## Hf₃N₂O₃ (space group Cmcm, orthorhombic), uniaxial [100] strain of -2.25%
r2SCAN results
conduction-band effective mass: 0.93 m₀